Simulation summary

When the (1 0 0) surface plane of barium strontium carbide (Ba3SrC6) (P-1) is calculated with r2SCAN+rVV10, the surface energy γ is 0.76 J m-2.